Computed values

A sulfur dopant on an oxygen site (S_O) in zircon (ZrSiO4) was studied in DFT-r2SCAN (remark: this charge state isn't settled), where its r_min(S–Zr), charge state q = -2 equals 2.37 Å and its sulfur displacement from the lattice site in the -2 charge state equals 0.26 Å.